Calculated properties

| Crystal | Space group | System | Functional | Remark | Result |
|---|---|---|---|---|---|
| MgZnO2 (Pmc2₁) with 3.12% H substitution for O (1.3×10²¹ cm⁻³) | - | ordered alloy, periodic array of neutral dopants, site beside 2 Mg and 2 Zn, at the undoped r2SCAN lattice, site symmetry m, no spin-orbit coupling | TASK on r2SCAN geometries | the same calculation in HSE06 missed its lab check; another form is close in energy, and other methods may prefer it; the mass is rough, as the band is strongly mixed | optical effective mass of the conduction electrons 0.712 m₀; unscreened free-carrier plasma energy 1.60 eV |
| amorphous In-Ga mixed oxide with a molar In-to-Ga ratio of 2:1 | - | O atom (neighbours Ga at 1.97 Å (which has 6 O), In at 2.06 Å (5 O), In at 2.22 Å (6 O), Ga at 2.30 Å (5 O); 2.05 Å from the defect) at an O vacancy (charge +2; the missing O was bonded to 2 In and 1 Ga; nearest metals In at 2.2 Å, In at 2.2 Å, Ga at 2.9 Å, In at 3.1 Å and Ga at 3.2 Å) | DFT-r2SCAN | not checked against measurements; a learned potential made the glass; without the cell's charged background, about 0.2 eV higher per unit of positive charge; with the core hole its sign may differ | initial-state O 1s core-level shift (CLS) from the mean O binding energy in the defect-free film 0.07 eV; change in the atom's initial-state O 1s binding energy on introducing the defect 0.81 eV |
| amorphous ZrO2 on amorphous SiO2 | - | O atom (bonded to 1 H at 0.96 Å, 1 Si at 1.67 Å and 1 Zr at 2.28 Å; bonded to the added H; 1.6 Å into the amorphous SiO2 from the interface) at interstitial H (charge +1; 2.0 Å into the amorphous SiO2 from the interface) in a stack | PBEsol ΔSCF on HSE06 geometries | atoms' shifts narrowly missed their lab check; one small model of the interface; not converged with the cell's size | O 1s BE shift vs. the same atom without the defect 3.27 eV; ΔEB^initial(O 1s) vs. the same atom without the defect 2.34 eV |
| amorphous mixed oxide of indium, gallium and zinc in the atomic proportions 10:1:1 | - | O atom (neighbours In at 2.07 Å (which has 5 O), In at 2.19 Å (5 O), In at 2.29 Å (5 O), In at 2.43 Å (6 O); 3.05 Å from the defect) at an O vacancy with one H 3.1 Å away (charge -1; as H on metal; the missing O was bonded to 4 In; the metals nearest to the vacant site are In at 1.7 Å, In at 1.9 Å, In at 2.2 Å, In at 3.1 Å and In at 3.7 Å) | LAK ΔSCF on r2SCAN geometries | not checked against measurements; a learned potential made the glass; it may ionize in a larger cell; metals trap two of the electrons, and in HSE06 such forms are almost never as stable as charge +1; without the cell's charged background, about 0.2 eV higher per unit of positive charge | ΔBE(O 1s) relative to the O mean in the defect-free film 0.13 eV |
| amorphous mixed oxide of indium, gallium and zinc in the atomic proportions 2:1:1 | - | Ga atom (bonded to 5 O; 2.96 Å from the defect) at interstitial H (charge -1; as H on metal; nearest metals Ga at 1.6 Å, In at 2.6 Å, Ga at 2.7 Å, Zn at 2.7 Å and Ga at 2.8 Å) | DFT-r2SCAN | not checked against measurements; a learned potential made the glass; usually not the lowest form at this charge; without the cell's charged background, about 0.2 eV higher per unit of positive charge; with the core hole its sign may differ | initial-state Ga 1s core-level shift (CLS) from the mean Ga binding energy in the defect-free film -0.04 eV; change in the atom's initial-state Ga 1s binding energy on introducing the defect -0.13 eV |
| amorphous In-Ga oxide (In:Ga = 1:1) | - | O atom (neighbours In at 2.07 Å (which has 6 O), In at 2.16 Å (6 O), In at 2.19 Å (5 O), In at 2.21 Å (5 O)), defect-free, quenched sample 7, 1 eV broadening, energy scale calibrated to ZnO's measured peak | LAK with a full core hole on r2SCAN geometries | not checked against measurements; a learned potential made the glass | absolute height of the 1st of 2 peaks in the oxygen K-edge absorption spectrum 1.10 Mb; O K-edge XANES peak height (absolute cross section, 2nd of 2 peaks) 0.76 Mb |
| pristine (110) face of NiAl | - | ordered monolayer of the carboxylic acid C9H18O2 (R-COOH → RCOO* + ½ H2, R = octyl), grafting density 3.46 molecules/nm², 2 per simulation cell | r2SCAN+rVV10 on rev-vdW-DF2 geometries | this kind of calculation missed its lab check; such changes were mostly too negative | ΔWF upon coating -1.73 eV |
| AlN | - | Cr dopant on an Al site, charge +1, spin 1, about C3v symmetry, nucleus: Cr with 4 N at 1.86 to 1.89 Å, part of the defect and with the most spin | DFT-HSE06 | transition-metal guests' couplings missed their lab check; the orbital term is left out, and may be large | smallest-magnitude principal HFCC Aii(⁵³Cr) 14.5 MHz; intermediate-magnitude principal HFCC Aii(⁵³Cr) 22.1 MHz; ⁵³Cr hyperfine tensor eigenvalue with the largest absolute value 22.1 MHz; core contribution to the hyperfine constant A_iso(⁵³Cr) 55.4 MHz |
| AlSb | - | Ag dopant on an Al site | r2SCAN+rVV10 with HSE06 band edges | spin-orbit coupling matters here, and is left out; less sure for a partly filled d or f shell; a charge may not be stable | (0/−) thermodynamic transition level above the valence band edge 0.52 eV; (0/−) thermodynamic transition level below the conduction band edge 1.23 eV; (−/2−) thermodynamic transition level above the valence band edge 0.67 eV; (−/2−) thermodynamic transition level below the conduction band edge 1.08 eV |
| amorphous In-Ga mixed oxide with a molar In-to-Ga ratio of 3:1 | - | In atom (bonded to 5 O at 2.09 to 2.23 Å), defect-free, melt-quenched sample 5 | DFT-r2SCAN | such values missed their lab check, which had only other elements; a learned potential made the glass | ¹¹⁵In quadrupole coupling C_Q (eQV_zz/h) 121 MHz; quadrupolar asymmetry 0.34 |
| GaAs | - | H interstitial complexed with an O dopant on an As site, total magnetization (μB): 0 for q = +2, 1 for q = +1 | DFT-HSE06 | one charge is never the lowest (negative U); one vibration describes it poorly; such barriers missed their lab check, and real ones can be far lower | classical hole capture barrier at charge +1 from the configuration coordinate diagram 0.00 eV; nonradiative hole capture barrier in the Marcus approximation, charge state +1 before capture 0.00 eV |
| reactant complex of the gas-phase ligand exchange Cu(dmap)2 + Al(CH3)3 → Cu(dmap)(CH3) + Al(dmap)(CH3)2 | - | doublet; dmap: 1-dimethylamino-2-propoxide | ωB97X-D3(BJ) | - | ΔS(298 K, 1 bar) relative to separated reactants -199.5 J/(mol K); net Hirshfeld charge on the first reactant moiety 0.38 e; spin density summed over the first reactant's atoms 1.00 |
| cubic In2O3 | - | Ga dopant on an In site complexed with a Ga dopant on an In site, charge +1, spin 1/2, on the In site with 6 O at a mean 2.18 Å and the In site with 6 O at a mean 2.19 Å, about C1 symmetry, nucleus: In with 6 O at 2.13 to 2.27 Å, 4.78 Å from the atom with the most spin | DD-PBE0 on HSE06 geometries | - | net spin within the atom's Voronoi cell 0.000 electrons |
| zinc blende ZnS | - | fully relaxed cell | DFT (LDA) | not checked against measurements | total energy relative to the wurtzite structure -6.9 meV per formula unit |
| TiN | Fm-3m | adsorbed N* on the (100) facet, unreconstructed, with the step along [010], on the vicinal (501) surface with terraces 10.5 Å wide, one N per 8.4 Å of step, with N at the step, bonded to 1 N of the terrace, 1 Ti of the step's foot and 1 Ti of the terrace | DFT-PBEsol | not checked against measurements; on a coarse k-mesh; may be a saddle | relative energy (lowest-energy step site set to zero) 1.51 eV |
| a single Bi adatom at an A step (with a square microfacet) of Al(111) | - | - | DFT-PBEsol | - | relative energy of the lower-edge step site (terrace = 0) -0.386 eV |
| Co | P6_3/mmc | He bound to a monovacancy, FM spin configuration | PBEsol on rescaled RPBE geometries | not checked against measurements | log₁₀ cv for 50% He trapping at 100 °C (cv in vacancies per host atom) -33.9; log₁₀ cv for 50% He trapping at 400 °C (cv in vacancies per host atom) -18.7; log₁₀ cv for 50% He trapping at 800 °C (cv in vacancies per host atom) -11.7 |
| ZnO | - | Zn vacancy defect complexed with an In dopant on a Zn site, ground-state configuration in each charge state | DD-r2SCAN | not checked against measurements | min eig(Pij), elastic dipole tensor, q = +1, EF − E_VBM = 0 (positive for expansion) 6.0 eV; intermediate principal value of the elastic dipole tensor (positive = expansive) for charge state +1, Fermi level at the VBM 12.4 eV; highest elastic dipole principal value for the defect with charge +1, Fermi level at the top of the valence band (expansion positive) 12.4 eV |
| amorphous Ga-Zn oxide (Ga:Zn = 1:5) | - | O atom (bonded to 2 Ga and 1 Zn; 2.96 Å from the defect) at an O vacancy with one H 2.8 Å away (charge -1; as H on metal; the missing O was bonded to 1 Ga and 2 Zn; the metals nearest to the vacant site are Zn at 1.5 Å, Ga at 1.6 Å, Zn at 1.9 Å, Zn at 3.2 Å and Zn at 3.5 Å) | DFT-r2SCAN | such values missed their lab check; a learned potential made the glass; metals trap two of the electrons, and in HSE06 such forms are almost never as stable as charge +1 | NQCC C_Q for ¹⁷O 5.33 MHz; quadrupolar asymmetry 0.32 |
| CH2CHCH2-precovered Ru(0001) (2.9 CH2CHCH2 per nm²) with adsorbed CH3CH2O | - | A = 1.02 nm² | rev-vdW-DF2 | - | minimum adsorbate–surface O–Ru distance 2.19 Å; longest carbon-hydrogen bond length in the adsorbate 1.11 Å; r(C–C) within the adsorbate 1.51 Å; d_C–O of the adsorbed species 1.43 Å |
| 4H-SiC:V (P63mc, [V] = 1.3×10²¹ cm⁻³, 2.78% of C sites) | - | dopants neutral and periodically repeated, site with 4 Si nearest neighbours (hexagonal), cell held at the undoped r2SCAN lattice, Wyckoff site symmetry m, SOC off | DFT-r2SCAN | not checked against measurements; another form is close in energy, and other methods may prefer it | theoretical mean energy of the lowest minority-spin V d level in the gap (above the valence band edge) 0.73 eV; theoretical bottom of the lowest minority-spin V d level in the gap (above the valence band edge) 0.54 eV; theoretical top of the lowest minority-spin V d level in the gap (above the valence band edge) 1.12 eV; filling of the lowest minority-spin V d level in the gap 100 %; share on V of the lowest minority-spin V d level in the gap 45 % |
| theta-Al2O3 | - | O vacancy defect complexed with a Mg dopant on an Al site, ground-state configuration in each charge state | DD-r2SCAN | not checked against measurements | charge-state -1 relaxation volume, Fermi level pinned to the valence band edge 2.5 Å3; relaxation volume ΔV_rel of the -1 charge state, Fermi energy at the conduction band edge -4.8 Å3; slope of defect formation energy vs. (001) biaxial tensile strain, charge state -1, Fermi level at VBM -27 meV/%; formation energy change per unit tensile strain under [100] uniaxial stress, q = -1, EF at the valence band maximum -22 meV/% |
| a-InGaZnO (In:Ga:Zn = 5:1:3) with one O atom replaced by F | - | oxygen position formerly bound to gallium (1.79 Å), zinc (1.88 Å) and indium (2.10 Å) | DFT-HSE06 | a learned potential made the glass; not checked against measurements; one site in one model | Fermi level, counted upwards from the conduction band minimum, at which the ion takes two electrons and parts into a neutral O vacancy and a distant ion (charge +1) 0.70 eV |
| amorphous mixed oxide of indium, gallium and zinc in the atomic proportions 4:2:3 | - | Zn atom (bonded to 3 O; to 4 O without the defect; 1.94 Å from the defect) at an O vacancy holding one H (charge -1; as H on metal; the missing O was bonded to 1 In, 1 Ga and 2 Zn; nearest metals Ga at 1.7 Å, Zn at 1.9 Å, Zn at 1.9 Å, In at 2.6 Å and Ga at 3.2 Å) | HSE06 on r2SCAN geometries | such values missed their lab check; a learned potential made the glass; metals trap two of the electrons, and in HSE06 such forms are almost never as stable as charge +1 | nuclear quadrupole coupling constant C_Q of ⁶⁷Zn 27.8 MHz |
| HfSiO4 | I41/amd | Zn on Hf's site, net spin 0 μB at charge 0 and 1 μB at charge -1, in a metastable form at charge -1 | HISS | a lower electronic state was found; one charge is never the lowest (negative U); one vibration describes it poorly; such barriers missed their lab check, and real ones can be far lower | Marcus barrier for conduction-band electron capture by the 0 charge state 0.20 eV; classical hole capture barrier at charge -1 from the configuration coordinate diagram 0.60 eV; nonradiative hole capture barrier in the Marcus approximation, charge state -1 before capture 0.31 eV |
| the gas-phase dissociative electron attachment e⁻ + As(NH2)(OtBu)2 → As(OtBu)2⁻ + NH2 | - | - | B2GP-PLYP-D3(BJ)//ωB97X-D3(BJ) | not checked against measurements | thermochemical threshold Eth(0 K) 2.09 eV |
| atomic hydrogen (one atom) on freestanding 1L 1H-MoS2 with one vacancy in the top S sublayer | - | - | rev-vdW-DF2 on r2SCAN+rVV10 geometries | r2SCAN+rVV10 missed the one such barrier measured; partly strain, at r2SCAN+rVV10's lattice constant | barrier to pass through the sheet from where it lands, from above 2.03 eV; translocation barrier from the lower-side landing site 0.71 eV; ETS for permeation (relative to the free atom) -0.63 eV; energy relative to ½ H2 at the transition state for passing through 1.80 eV; ETS for crossing the sheet vs an adatom on the pristine sheet 0.16 eV |
| the first transition state in the aqueous cleavage of the In-P bond of In(OH)2(H2O)-PH2 (a cluster model of InP) by OH⁻ | - | 4 further explicit waters, etchant at 1 mol/L, hydrolysis; at this point: In-P breaks | ωB97M-V/SMD//B3LYP-D4 | - | In–P(leaving group) Wiberg bond index 0.14; IAO partial charge of the central In 1.53 e; IAO-derived partial atomic charge on the P being displaced -0.67 e |
| amorphous In-Ga-Zn oxide (In:Ga:Zn = 2:3:1) | - | Zn atom (bonded to 4 O; 2.84 Å from the defect) at interstitial H (charge -1; as a hydroxyl; nearest metals Ga at 2.4 Å, Ga at 2.8 Å, Zn at 2.8 Å, In at 2.9 Å and In at 3.1 Å) | HSE06 on r2SCAN geometries | such values missed their lab check; a learned potential made the glass; it may ionize in a larger cell; metals trap two of the electrons, and in HSE06 such forms are almost never as stable as charge +1; includes a lasting rearrangement of the glass | nuclear quadrupole coupling constant C_Q of ⁶⁷Zn 18.2 MHz |
| Be-doped wurtzite Zn0.67Mg0.33O with Be on 4.17% of cation sites | - | zero external stress, random alloy modelled by one Zn30Mg16Be2O48 SQS | r2SCAN+rVV10 | this method missed its lab check | basal-plane high-frequency permittivity ε∞,11, 3 ∥ c 3.61; out-of-plane optical dielectric constant (parallel to c) 3.67 |
| amorphous In-Zn mixed oxide with a molar In-to-Zn ratio of 1:2 | - | O atom (bonded to 3 In and 1 Zn; 2.89 Å from the defect) at an O vacancy (charge +2; the missing O was bonded to 3 In and 1 Zn; nearest metals In at 2.2 Å, Zn at 2.2 Å, In at 2.5 Å, In at 2.5 Å and Zn at 3.2 Å) | HSE06 on r2SCAN geometries | such values missed their lab check; a learned potential made the glass; includes a lasting rearrangement of the glass | NQCC C_Q for ¹⁷O -3.76 MHz |
| Si2N2O | Cmc2_1 | Hf interstitial, most stable configuration on the diffusion path | DFT-r2SCAN | the supercell may bias an open shell's anisotropy; not checked against measurements | min eig(Pij), elastic dipole tensor, q = +2, EF − E_VBM = 0 (positive for expansion) -6.5 eV; intermediate principal value of the elastic dipole tensor (positive = expansive) for charge state +2, Fermi level at the VBM 0.7 eV; highest elastic dipole principal value for the defect with charge +2, Fermi level at the top of the valence band (expansion positive) 8.2 eV |